First-principles data

a learned potential, on a structure that the potential relaxed and DFT didn't predicts that CdPtGe [F-43m, no. 216] has a volume after relaxation with a machine-learning interatomic potential instead of DFT of 19.20 Å^3/atom, an E_f (MLIP energy and geometry, not DFT-relaxed) of -0.195 eV per atom and an energy relative to competing phases from a machine-learning potential, on a geometry optimized with the potential but not with DFT of 143 meV per atom.

r2SCAN meta-GGA predicts that Ag2BaS2 [I41/amd, no. 141] has a conduction-band density of states effective mass of 0.97 m_e, a minimum directional electron effective mass of 0.35 m_e, a largest principal value of the conduction-band effective mass tensor of 0.77 m_e, an energy of the next band above the CBM at the same k-point, relative to the CBM of 0.00 eV, a hole density-of-states effective mass of 1.65 m_e and a minimum eigenvalue of the hole effective-mass tensor of 0.59 m_e.

r²SCAN, from the optical spectrum gives GaCaGe [P-6m2, no. 187] a ħω_p (Drude) of 4.72 eV.

r2SCAN meta-GGA gives KNa(N3)2 [I422] an E_f of -0.13 eV per atom.

linear response in PBEsol gives LiNb2S4 [P-3m1] an electron-phonon coupling constant of 0.48.

isotropic Eliashberg theory in PBEsol gives NaSn2Sb2 [R-3m] a superconducting T_c within the isotropic approximation to Eliashberg theory of 2.2 K.

HSE06 hybrid DFT predicts that SiB3N3H4 [C2] has a calculated band-gap energy of 5.78 eV.

r²SCAN+rVV10 gives Ni2Lu2I [P63/mmc, no. 194] an average volume per atom of 21.7 Å^3/atom.

r²SCAN+rVV10 gives Ag2BaSiS4 [I222, no. 23] an average volume per atom of 22.6 Å^3/atom.

r²SCAN+rVV10 gives CaCN2 [R-3m, no. 166] an E_f of -1.06 eV per atom. Experimentally, CaCN2 (R-3m) has a formation enthalpy of -350.6 kJ/mol, or -0.9084 eV/atom (F5_1, 298 K).

r2SCAN meta-GGA predicts that Rh6Ti2B [Fm-3m, no. 225] has a magnetization M of 0.00 μB/atom.

DFT (PBEsol) predicts that ScYS2 [R-3m, no. 166] has an ω_ln of 17.2 meV, a London penetration depth λ_L in the clean limit of 40 nm, a clean-limit coherence length of 165 nm, a spread of SC gap Δ(k) over the FS of 60 % and a λ⟨ω²⟩ of 274 meV².